First-principles data

* slab model of the orthorhombic Pca21 Hf₀.₅Zr₀.₅O₂ (011) surface (free-standing, 4 cation layers), polar axis c, Hf and Zr in alternate planes, 1×2 cell, with 1 × (O²⁻ added on the positive face and O²⁻ taken off on the negative face) per 75 Å² cell, faces named by its polarization as cut: r2SCAN+rVV10 (remark: not checked against measurements; the film left that phase as it relaxed, and what it became depends on the search) change from the bulk in the spacing between cation layers 1 and 2 (counted from the polarization's positive face) -42.7 %, change from the bulk in the spacing between cation layers 2 and 3 (counted from the polarization's positive face) 38.1 %, change from the bulk in the spacing between cation layers 3 and 4 (counted from the polarization's positive face) -25.0 %
* diamond (C), K_{C}: HSE06 zero phonon line (hole capture at charge -1) 3.11 eV, relaxation energy (hole capture at charge -1) 0.08 eV, emission peak if radiative (hole capture at charge -1) 3.03 eV, emission width at 300 K (hole capture at charge -1) 0.15 eV
* the reaction SiF3* → SiF2* + F* on Si-terminated hexagonal MoSi2(10-11): rev-vdW-DF2 (remark: not checked against measurements) reaction energy (each species adsorbed separately) -0.04 eV
* Si₃N₄, N primary knock-on atom (PKA), β-Si3N4 structure, off the threefold axes, bonded to 3 Si, 182-atom cell at 0 K, kicked about 3° off [0001], 34° from pointing at a bonded neighbour, on a line that passes 0.1 Å from the N atom 2.9 Å ahead, one trajectory after a recoil of 20.6 eV: r2SCAN molecular dynamics time of the highest potential energy 40.1 fs, distance of the struck atom from its site (at the highest potential energy) 1.75 Å, closest N-N approach in the cell 1.34 Å, closest N-Si approach in the cell 1.28 Å, closest Si-Si approach in the cell 2.30 Å
* SiI₃CH₃(ads) → SiI₂CH₃(ads) + I(ads) on TiSi(210) (Si termination, b < c < a setting): optB88-vdW//rev-vdW-DF2 (remark: not checked against measurements; an adsorbate has partly split) reaction energy (each species adsorbed separately) -0.84 eV
* the reaction W((CH3)3CN)2(N(CH3)2)2* + O* → W(CH3C(CH2)(CH3)N)((CH3)3CN)(N(CH3)2)2* + OH* on W(110): rev-vdW-DF2 (remark: this method puts whole depositions too far uphill) reaction energy (each species adsorbed separately) 0.61 eV
* Hf₀.₅Zr₀.₅O₂ (polar orthorhombic, No. 29) doped with Ga and Nb on 12.5% and 12.5% of the cation sites respectively, stress-free, one quasi-random Hf12Zr12Ga4Nb4O64 cell, single domain, axis 1 the long one and 3 along the polarization as counted from fluorite: r2SCAN (remark: not checked against measurements; the polar phase is strongly distorted) piezoelectric constant e31 -4.50 C/m², piezoelectric constant e32 -3.81 C/m², piezoelectric constant e15 -0.57 C/m², piezoelectric constant e24 0.56 C/m²
* TS for the homogeneous vapor-phase exchange of ligands that converts Ga(CH₃)₃ and BCl₃ into Ga(CH₃)₂Cl and BCl₂CH₃, singlet path: ωB97X-D3(BJ) B-C distance (forming bond) 2.38 Å, B-C Mayer bond order (forming bond) 0.29
* Langmuir–Hinshelwood step acac(a) + N₂H₄(a) → Hacac(a) + NH₂NH(a) over Ir(211), Hacac: acetylacetone (enol), acac: acetylacetonate: rev-vdW-DF2 (remark: this method missed its lab check) activation barrier from the separately adsorbed reactants 1.10 eV
* antimony atom replacing molybdenum in a free-standing 2H-MoSe₂ monolayer: rev-vdW-DF2 (remark: such values missed their lab check) transition level above valence band (+1/0) -0.02 eV, transition level below conduction band (+1/0) 1.52 eV, transition level relative to the vacuum level (+1/0) -5.56 eV, transition level above valence band (0/-1) 0.74 eV, transition level below conduction band (0/-1) 0.76 eV, transition level relative to the vacuum level (0/-1) -4.80 eV
* a-Al₂O₃ slab with 7.2 surface OH per nm², reaction O-H* + SiMe3Cl → O-SiMe3* + HCl (SiMe3Cl = chlorotrimethylsilane), 1.11 nm² cell: ωB97M-V//r2SCAN+rVV10 (remark: not checked against measurements; one patch of a glass that a learned potential made; other bonds change too; the slab has a lower form) reaction energy (from the separated reactants to the adsorbed products) -0.74 eV, reaction energy (from the separated reactants to the separated products) -0.45 eV, desorption energy of the gaseous product 0.29 eV
* gaseous iPr-dad, iPr-dad: 1,4-diisopropyl-1,4-diazabutadiene: PBE0-D3(BJ) dipole moment 0.00 D, HOMO energy -7.44 eV, calculated HOMO-LUMO gap 6.04 eV, zero-point energy 607.8 kJ/mol, standard entropy at 298 K 442 J/(mol K)